Within MACE-MPA-0 (machine-learned potential), Zr3NiGe2Si2 [Pmm2] is found to have an energy of formation of -0.5 eV/atom.

HfZrCN [No. 99] was studied in optB88-vdW, where its energy of formation equals -1.7 eV/atom.

Cr5NiSe8 [No. 10] was studied in PET-OMat-S (machine-learned potential), where its energy of formation equals -0.5 eV/atom.

Within PBEsol, MgGeZnSe3 [No. 156] is found to have an energy of formation of -0.6 eV/atom.

Within WC, MgZrPdHg [No. 216] is found to have an energy of formation of -0.5 eV/atom.

Within vdW-DF3-opt2, HfSnPtSe6 [No. 156] is found to have an energy of formation of -0.7 eV/atom.

Sc2Nb2O7 [No. 227] was studied in PBEsol, where its energy of formation equals -3.0 eV/atom.

ordered PbCdS1.5Te0.5 [No. 38] was studied in AM05, where its energy of formation equals -0.4 eV/atom.

Within HSE06, Li3Nb2S11 [No. 15] (remark: doubtful: it includes the strain energy of another functional's geometry) is found to have an energy of formation of -0.8 eV/atom.

Sr3Sb2O8 [R-3m] was studied in PBEsol, where its energy of formation equals -2.2 eV/atom.

ordered In0.5Al0.5Sb [No. 156] was studied in WC (remark: doubtful: it includes the strain energy of another functional's geometry), where its energy of formation equals -0.1 eV/atom.

MgRuAgIn [No. 111] was studied in SCAN+rVV10 (remark: doubtful: it includes the strain energy of another functional's geometry), where its energy of formation equals -0.1 eV/atom.